{"compound": "SnCoCuS₄", "space_group": "Imma", "method": "DFT-r2SCAN", "effective hole mass along the crystallographic c axis [m_e]": 1.3, "hole effective mass along the b axis [m_e]": 1.7, "hole effective mass along the a axis [m_e]": 1.8}